Calculated properties

monoclinic Cd5 Se4 Te2 Zn1 (space group Cm), Vac_Te× center (next to 2 Cd and 2 Zn), 36-atom cell by HSE06 hybrid DFT -> average nearest-neighbor outward relaxation at the defect site -0.101 Å, max. displacement of host atoms 0.845 Å
B3 lithium chloride, Pb_Li center, 1 in 27 by AM05 (remark: doubtful: it includes the strain energy of another functional's geometry) -> substitution energy E_sub 4.48 eV
MnFe4PtNi2 (space group Cm) by optPBE-vdW -> magnetic moment per atom 1.91 μB per atom
rhombohedral Fe1 La2 Na1 O6 (space group R-3), Vac_La× center, 30-atom cell by HSE06 hybrid DFT -> calculated widest gap in the density of states around E_F 1.032 eV, calculated gap between the highest occupied and lowest unoccupied levels 0.495 eV, net spin magnetic moment per cell 12 Bohr magnetons, largest local spin magnetic moment μ_spin 2.755 Bohr magnetons
monoclinic Ni1 Pd3 Pt4 Sn4 (space group Cm) by r2SCAN meta-GGA -> mean atomic volume 17.2 Å³/atom
Fe2Co2PtNi (space group P-3m1), (10-10) surface, 7.0 Å film by HSE06 hybrid DFT -> calculated E_gap 0.00 eV
face-centered cubic elemental rhodium, Sc_Rh center, 1 in 27 by SOGGA11 -> substitution energy E_sub -1.92 eV
trigonal ordered Cs1.5Rb1.5Bi (11-20) (space group P3m1), 12.9 Å film by HSE06 hybrid DFT (remark: doubtful: it includes the strain energy of another functional's geometry) -> E_surf 0.18 J/m2
trigonal Co1 Cu1 (space group P3m1), Ni_Cu center (site 4 of 4), 25% Ni by HSE12s (remark: doubtful: the cells may be in different spin or electronic states, so their differences needn't come from the stated change) -> electronic DOS in a window of about ±0.4 eV centered on the Fermi energy 0.291 states/eV per atom, spin polarisation near the Fermi level -21.59 %, net spin magnetic moment per cell 9.2 Bohr magnetons, largest local spin magnetic moment μ_spin 2.358 Bohr magnetons
Sc3HfC2Sb2 (space group P3m1), (11-20) surface, 8.4 Å film by DFT (PBEsol) (remark: doubtful: this method may have relaxed the cell to another structure than the given one) -> E_surf 1.70 J/m2
NiBi2 (space group Pa-3), (001) surface, 9.7 Å film by HISS (remark: doubtful: it includes the strain energy of another functional's geometry) -> E_surf 0.34 J/m2
orthorhombic ordered Sc0.2In0.6Ga0.2N (space group Imm2) by HSE06 hybrid DFT -> CBM effective mass 0.16 m₀
tetragonal Ni6 Ta1 Zn1 (space group P4/mmm) by DFT (PBEsol) -> electronic DOS in a window of about ±0.4 eV centered on the Fermi energy 0.841 states/eV per atom
monoclinic ordered ZnS0.25Te0.75 (space group Cm) by DFT (PBEsol) -> calculated E_gap 0.44 eV
cubic Ag7 Au1 (space group Fm-3m), Vac_Au× center, 32-atom cell by mBEEF (remark: doubtful) -> electronic DOS in a window of about ±0.4 eV centered on the Fermi energy 0.253 states/eV per atom
rhombohedral ordered In0.5GaAl0.5O3 (space group R-3), Al_i× center, 40-atom cell by r2SCAN meta-GGA -> calculated widest gap in the density of states around E_F 2.085 eV, calculated gap between the highest occupied and lowest unoccupied levels 0.000 eV